Computed values

With MACE-MPA-0+D3(BJ) (machine-learned potential), we obtain for CaMgPBr in R3m, No. 160 a heat of formation of -1.42 eV atom⁻¹. With rev-vdW-DF2, we obtain for ordered VSe<sub>0.5</sub>Te<sub>1.5</sub> in P3m1, No. 156 (on the lattice of Mo2SeTe3) a density of states within about 0.2 eV of the Fermi energy of 0.517 states/eV per atom, a spin polarization near the Fermi level of -23.20 % and a largest on-site spin moment of 0.832 μ_B. Calculations on K<sub>2</sub>TaNbO<sub>6</sub> in P4/mmm, No. 123 (+1% biaxial strain in the (110) plane) with PET-MAD-S 1.6 (machine-learned potential) yield an energy relative to the unstrained structure of 2.705 meV/atom and a direction-averaged in-plane stress σ<sub>ip</sub> (positive for tension) of 3.355 GPa. Calculations on WReS<sub>4</sub> in P-6m2, No. 187 with rev-vdW-DF2 yield a density of states within about 0.2 eV of the Fermi energy of 0.546 states/eV per atom, a spin polarization near the Fermi level of 15.15 % and a largest on-site spin moment of 0.397 μ_B.